the transition state in the aqueous oxidation of the Si-Si bond of SiH2(SiH3)-SiH3 (a cluster model of silicon) by H2SO5 (3 further explicit waters, etchant at 1 mol/L, its parts already together, one-step oxidation; at this point: 2 Si-O bonds form, Si-Si breaks, O-O breaks and 2 H transfers) was studied in ωB97M-V/SMD//B3LYP-D4, where its WBI of the Si–Si bond to the leaving group equals 0.76, its IAO atomic charge at the Si centre equals 0.24 e, its partial charge on the leaving silicon from intrinsic atomic orbital analysis equals 0.54 e and its Wiberg index for the partially formed Si-O bond equals 0.15.